Calculated properties

DFT-r2SCAN gives the V_Se (q = 0) defect (next to 2 Cu) in a sheet of Cu2Sb2Se5 (supercell of 36 atoms) an average DOS within approximately ±0.4 eV of the Fermi level of 0.471 states/eV per atom.
AM05 gives the V_As (q = 0) defect (site 2 of 2) in Ga6P3As2Sb (Pm, no. 6) (supercell of 24 atoms) a calculated gap between the highest occupied and lowest unoccupied levels of 0.000 eV.